Simulation summary

α-cristobalite SiO2(101) with 4.9 single silanols per nm², band of the Hf-O stretch of OH bonded to Hf and Ta (mixed with the Ta-O stretch of OH bonded to Hf and Ta; one mode per cell) at the reacting site after the step Ta-O-H* + HfCl4 → Ta-O-HfCl3* + HCl (earlier: TaCl5 binds at O-H and loses Cl as HCl, then H2O replaces the grafted group's Cl with OH, releasing HCl (four times)), 1.6 nm² cell / DFT (PBEsol) (remark: the product may have lower forms) / mean internuclear distance r of the bonds taking part in the stretch 2.138 Å
a-InGaZnO$_{4}$ surface at a coverage of 6.9 OH/nm², band of the Si-O stretch of O bonded to Ga and Si (mixed with the scissor of SiH2 bonded to two O; one mode per cell) at the reacting site after the step O-SiH3* + H2O → O-SiH2(OH)* + H2 (earlier: SiH3(NiPr2) binds at O-H and loses NiPr2 as HNiPr2), 1.2 nm² cell / r2SCAN+rVV10 (remark: one small patch, and a learned potential made the glass; the product may have lower forms) / mean internuclear distance r of the bonds taking part in the stretch 1.618 Å / longitudinal interatomic force constant (Cartesian IFC) of the bond 28.3 eV/Å² / share of the assigned vibration in the band 50 %
NH$_{2}$/NH-terminated β-Si$_{3}$N$_{4}$(0001) (6.0 NH$_{2}$ nm⁻², 6.0 NH nm⁻²), band of the N-H stretch of hydrogen-bonded NH2 bonded to Hf and Si (the lower in wavenumber of 2 such; one mode per cell) at the reacting site after the step N-HfCl(NH2)2* + NH3 → N-Hf(NH2)3* + HCl (earlier: HfCl4 binds at N-H and loses Cl as HCl, then NH3 replaces the grafted group's Cl with NH2, releasing HCl (twice)), 1.5 nm² cell / r2SCAN+rVV10 (remark: the product may have lower forms) / mean internuclear distance r of the bonds taking part in the stretch 1.030 Å / longitudinal interatomic force constant (Cartesian IFC) of the bond 34.5 eV/Å² / hydrogen-bonding distance r(H···N) 2.08 Å
pristine m-HfO$_{2}$($\bar{1}$11) surface, band of the symmetric C-H stretch of CH3 bonded to N (the higher in wavenumber of 2 such; 2 modes per cell) at the reacting site after the step SiMe2(NMe2)2 → SiMe2(NMe2)* + NMe2*, 1.3 nm² cell / r2SCAN+rVV10 (remark: the product may have lower forms) / mean internuclear distance r of the bonds taking part in the stretch 1.097 Å / longitudinal interatomic force constant (Cartesian IFC) of the bond 28.8 eV/Å²
clean (0001) surface of ruthenium, band of the C-H stretch of CH3 bonded to N (the 6th highest in wavenumber of 7 such; 4 modes per cell) at the reacting site after the step Ta(NMe2)5 → Ta(NMe2)4* + NMe2*, 1.0 nm² cell / r2SCAN+rVV10 (remark: the product may have lower forms) / mean internuclear distance r of the bonds taking part in the stretch 1.111 Å / longitudinal interatomic force constant (Cartesian IFC) of the bond 24.7 eV/Å²
clean p(2×2)-reconstructed Ge(100) surface with asymmetric dimers, band of the Hf-N stretch of N bonded to two C and Hf (mixed with the rock of CH3 bonded to N; symmetric N-C stretch of CH3 bonded to N; one mode per cell) at the reacting site after the step Hf(NMe2)4 → Hf(NMe2)3* + NMe2*, 1.3 nm² cell / r2SCAN+rVV10 (remark: the product may have lower forms) / mean internuclear distance r of the bonds taking part in the stretch 1.996 Å / longitudinal interatomic force constant (Cartesian IFC) of the bond 20.1 eV/Å² / share of the assigned vibration in the band 44 %
bare α-Al2O3(0001), band of the Hf-Cl stretch of Cl bonded to Hf (mixed with the motion of the slab's own bonds; 2 modes per cell) at the reacting site before the step HfCl3* → HfCl2* + Cl* (earlier: HfCl4 dissociates at its bond to Cl), 1.4 nm² cell / DFT (PBEsol) (remark: other bonds also changed, which the equation doesn't show) / mean internuclear distance r of the bonds taking part in the stretch 2.313 Å
clean (110) surface of molybdenum, band of the Si-H stretch of SiH bonded to three Mo (one mode per cell) at the reacting site before the step Cl* + SiH3* → SiH3Cl (earlier: SiH3Cl dissociates at its bond to Cl), 1.1 nm² cell / DFT (PBEsol) / mean internuclear distance r of the bonds taking part in the stretch 1.500 Å